Simulation summary

Task: estimate the PBEsol+DMFT result for Fe₈Ag [I4/mmm, #139] (-3.6% (001) biaxial strain, out-of-plane dimension fixed).
Answer: long-time d-shell moment in the paramagnet (maximum over sites) 1.687 μB and largest instantaneous d-electron local moment 2.290 μB

Task: estimate the PBEsol+DMFT result for Pt₂Sn₂MoWS₁₂ [C2, #5].
Answer: long-time d-shell moment in the paramagnet (maximum over sites) 0.266 μB and largest instantaneous d-electron local moment 1.881 μB

Q: What does PBEsol+DMFT give for BaCu₂O₃ [Cmmm, #65] (+1% (001) biaxial strain, out-of-plane dimension fixed)?
A: The long-time d-shell moment in the paramagnet (maximum over sites) is 0.801 μB and the largest instantaneous d-electron local moment is 0.924 μB.

Q: What does PBEsol+DMFT give for NbSe [P6₃/mmc, #194]?
A: The long-time d-shell moment in the paramagnet (maximum over sites) is 0.141 μB, the largest instantaneous d-electron local moment is 1.731 μB and the effective mass enhancement is 1.149.

Q: What does PBEsol+DMFT give for Mn₃STe₂ [Imm2, #44] (remark: not the ground state)?
A: The long-time d-shell moment in the paramagnet (maximum over sites) is 4.816 μB and the largest instantaneous d-electron local moment is 4.835 μB.

Task: estimate the PBEsol+DMFT result for Ag₂Li₂TiS₄ [I-42m, #121] (-2% uniaxial strain parallel to [001]).
Answer: long-time d-shell moment in the paramagnet (maximum over sites) 0.057 μB and largest instantaneous d-electron local moment 1.515 μB

Task: estimate the PBEsol+DMFT result for ZrAlFe₂Ir₂Ga₂ [P-4m2, #115].
Answer: long-time d-shell moment in the paramagnet (maximum over sites) 0.374 μB, largest instantaneous d-electron local moment 1.725 μB and effective mass enhancement 1.430

Task: estimate the PBEsol+DMFT result for GdCo2Ge2 [I4/mmm] (+4.5% shear strain between [001] and [100]).
Answer: long-time d-shell moment in the paramagnet (maximum over sites) 0.189 μB, largest instantaneous d-electron local moment 1.413 μB and effective mass enhancement 1.322

Task: estimate the PBEsol+DMFT result for HMnOI [Pmc2₁, #26] (-3% (010) biaxial strain, out-of-plane dimension fixed).
Answer: long-time d-shell moment in the paramagnet (maximum over sites) 4.871 μB and largest instantaneous d-electron local moment 4.884 μB

Q: What does PBEsol+DMFT give for Fe₂PtPd₃Ir₂ [Pmmm, #47]?
A: The long-time d-shell moment in the paramagnet (maximum over sites) is 2.625 μB and the largest instantaneous d-electron local moment is 2.844 μB.

Task: estimate the PBEsol+DMFT result for Zr₂NiAsP [P6₃/mmc, #194].
Answer: long-time d-shell moment in the paramagnet (maximum over sites) 0.025 μB, largest instantaneous d-electron local moment 0.967 μB and effective mass enhancement 1.024

Task: estimate the PBEsol+DMFT result for antiperovskite Co₄N (at p = 8 GPa).
Answer: long-time d-shell moment in the paramagnet (maximum over sites) 1.676 μB and largest instantaneous d-electron local moment 1.896 μB

Q: What does PBEsol+DMFT give for FeIr₃Ga₄ [Im-3m, #229]?
A: The long-time d-shell moment in the paramagnet (maximum over sites) is 0.214 μB, the largest instantaneous d-electron local moment is 1.705 μB and the effective mass enhancement is 1.202.

Q: What does PBEsol+DMFT give for SrPdBr6 [R-3]?
A: The long-time d-shell moment in the paramagnet (maximum over sites) is 0.000 μB and the largest instantaneous d-electron local moment is 1.012 μB.

Q: What does PBEsol+DMFT give for WMoSi₄C₆ [P3m1, #156]?
A: The long-time d-shell moment in the paramagnet (maximum over sites) is 0.150 μB, the largest instantaneous d-electron local moment is 1.751 μB and the effective mass enhancement is 1.059.

Q: What does PBEsol+DMFT give for NbMoCo [P3m1, #156]?
A: The long-time d-shell moment in the paramagnet (maximum over sites) is 0.484 μB, the largest instantaneous d-electron local moment is 1.779 μB and the effective mass enhancement is 1.563.

Task: estimate the PBEsol+DMFT result for K₂CdTiO₄ [I-4, #82] ([001], [110] shear strain component = +1.12%).
Answer: long-time d-shell moment in the paramagnet (maximum over sites) 0.026 μB and largest instantaneous d-electron local moment 1.221 μB

Q: What does PBEsol+DMFT give for NiAl₂Se₄ [C2/m, #12] (remark: not the ground state)?
A: The long-time d-shell moment in the paramagnet (maximum over sites) is 0.639 μB, the largest instantaneous d-electron local moment is 1.140 μB and the effective mass enhancement is 1.986.

Task: estimate the PBEsol+DMFT result for Ca3MnBi2O9 [P-3m1].
Answer: long-time d-shell moment in the paramagnet (maximum over sites) 3.222 μB and largest instantaneous d-electron local moment 3.411 μB

Q: What does PBEsol+DMFT give for MoMnIrGe [F-43m, #216] (+2% uniaxial strain parallel to [001])?
A: The long-time d-shell moment in the paramagnet (maximum over sites) is 2.750 μB and the largest instantaneous d-electron local moment is 3.075 μB.

Q: What does PBEsol+DMFT give for Mo₂InC [P6₃/mmc, #194]?
A: The long-time d-shell moment in the paramagnet (maximum over sites) is 0.122 μB, the largest instantaneous d-electron local moment is 1.750 μB and the effective mass enhancement is 1.103.

Q: What does PBEsol+DMFT give for HfNbSe2Te2 [C2/m] (-0.5% biaxial strain in the (100) plane)?
A: The long-time d-shell moment in the paramagnet (maximum over sites) is 0.275 μB, the largest instantaneous d-electron local moment is 1.756 μB and the effective mass enhancement is 1.135.

Task: estimate the PBEsol+DMFT result for FePS₄ [C2/m, #12].
Answer: long-time d-shell moment in the paramagnet (maximum over sites) 1.017 μB, largest instantaneous d-electron local moment 1.733 μB and effective mass enhancement 4.221

Q: What does PBEsol+DMFT give for NbCu₂ [P6/mmm, #191]?
A: The long-time d-shell moment in the paramagnet (maximum over sites) is 0.070 μB, the largest instantaneous d-electron local moment is 1.757 μB and the effective mass enhancement is 1.094.